DFT results

| Crystal | Space group | System | Method | Remark | Result |
|---|---|---|---|---|---|
| glassy Ga2O3 | - | O atom (of a hydroxyl; neighbours Ga at 1.89 Å (which has 4 O), Ga at 1.94 Å (5 O); H at 0.998 Å; 1.0 Å from the defect) at an O vacancy holding two H (charge +2; as one H on metal and a hydroxyl; the missing O was bonded to 3 Ga; nearest metals Ga at 1.8 Å, Ga at 1.9 Å, Ga at 2.2 Å, Ga at 2.8 Å and Ga at 2.9 Å) | r²SCAN | such values missed their lab check; a learned potential made the glass | C_Q (e²qQ/h) of ¹⁷O 4.71 MHz; EFG asymmetry parameter η 0.67 |
| bare W(110) | - | tricarbonyl(cycloheptatriene)molybdenum adsorbed on a full inhibitor layer of bis(dimethylamino)dimethylsilane (bound by SiMe2(NMe2)2 → SiC4H12N* + C2H6N*; 1.3 per nm²), 1.48 nm² cell | transition-state theory on r²SCAN+rVV10 | not checked against measurements; it binds more strongly between the inhibitors; with estimated vibrations | Arrhenius activation energy for molecular desorption (250 °C) 0.51 eV; log10 of the frequency factor for molecular desorption in s⁻¹ at 250 °C 17.9; base-10 logarithm of the rate constant for desorption of the intact molecule in s⁻¹ at 150 °C 11.8; base-10 logarithm of the rate constant for desorption of the intact molecule in s⁻¹ at 250 °C 13.0 |
| TiAl3 (titanium trialuminide) | I4/mmm | F bound to the Al vacancy, lowest-energy Al site | r²SCAN | not checked against measurements | common logarithm of the vacancy content per matrix atom that puts half of the F in F–vacancy complexes at 100 °C -25.0; common logarithm of the vacancy content per matrix atom that puts half of the F in F–vacancy complexes at 400 °C -14.2; common logarithm of the vacancy content per matrix atom that puts half of the F in F–vacancy complexes at 800 °C -9.2 |
| splitting of cyclo[CH(SiI2)CHCHCHCH] into cyclo[CH(SiI)CHCHCHCH] and atomic iodine on silicon-terminated IrSi(011) (all species adsorbed, axes b < a < c) | - | - | harmonic transition-state theory on optB88-vdW//rev-vdW-DF2 | the same calculation in rev-vdW-DF2 missed its lab check on barriers | log10 of the forward rate constant in s⁻¹ at 200 °C 11.2; log10 of the forward rate constant in s⁻¹ at 300 °C 11.5; log10 of the forward rate constant in s⁻¹ at 400 °C 11.6; log₁₀(k_−1/s⁻¹), reverse step, per site with θ = 1 for each reacting adsorbate, T = 300 °C 11.6 |
| ZnS → Zn + S (gas phase) | - | - | ωB97M-V//ωB97X-D3(BJ) | not checked against measurements | BDE(0 K) 1.33 eV |
| the gas-phase dissociative electron attachment e⁻ + SO2(OH) → SO2⁻ + OH | - | - | r²SCAN-D4//ωB97X-D3(BJ) | not checked against measurements | Eth (thermochemical, 0 K) 0.13 eV |
| wurtzite gallium mononitride | - | iron substituting for gallium neighboring a vacant gallium site (Fe_Ga–Vac_Ga), charge -2, spin 3, about C1 symmetry, nucleus: Ga with 4 N at 1.92 to 1.96 Å, 4.5 Å from the atom with the most spin | PBEsol on HSE06 geometries | not a gapped ground state in this method | ⁶⁹Ga quadrupole coupling constant 12.9 MHz; net spin within the atom's Voronoi cell -0.001 electrons |
| Ge (Fd-3m) with Al on 3.12% of the Ge sites (1.4×10²¹ cm⁻³) | - | periodic array of neutral dopants, at the undoped r2SCAN lattice, no spin-orbit coupling, conduction band edge taken at L | LAK on r²SCAN geometries | not checked against measurements | number of free holes per dopant atom 1 |
| post-reaction complex of the ligand exchange In(CH3)3 + Zn(C2H5)2 → In(C2H5)(CH3)2 + Zn(C2H5)(CH3) in the gas phase | - | multiplicity: singlet | PW6B95-D3(BJ)//ωB97X-D3(BJ) | not checked against measurements | relative enthalpy at 298 K (vs. separated reactants) -32.8 kJ mol⁻¹ |
| ScAl7N8 | Cm | cobalt substituting for aluminum (Co_Al), ordered alloy, Wyckoff position 2a, coordinated by 4 N at an average distance of 1.91 Å | DD-RSH-CAM | less sure for a partly filled d or f shell; this method missed its lab check | (+/0) charge transition level above the VBM 0.83 eV; (+/0) charge transition level below the CBM 5.18 eV; (0/-) charge transition level above the VBM 2.39 eV; (0/-) charge transition level below the CBM 3.63 eV |
| H_i in a-InGaZnO4 (quench rate 270 K/ps) | - | sample #1, 168 atoms | HISS | a learned potential made the glass; not checked against measurements | (+1/-1) CTL below the CBM (minimum-energy site for each charge, hydridic H only at -1) -0.41 eV; trap depth below EC of the (+1/-1) level, with the energetically preferred site taken for each charge -0.27 eV |
| OH-terminated amorphous HfO2 (6.7 OH nm⁻²) | - | reaction C3H9OSi* + H2O → C3H10OSi + OH* at a full inhibitor layer of (dimethylamino)trimethylsilane (bound by SiMe3(NMe2) + H* → SiC3H9* + C2H7N; 2.5 per nm²), in-plane cell area 1.19 nm² | ωB97M-V//r²SCAN+rVV10 | r2SCAN+rVV10 missed its lab check on layers' densities and losses; one patch of a glass that a learned potential made | Ea from the adsorbed state 1.17 eV; ETS relative to the separated reactants 0.15 eV; E(adsorbed products) − E(separated reactants) -0.11 eV; reaction energy including product desorption, relative to the separated reactants 0.55 eV; product desorption energy 0.66 eV |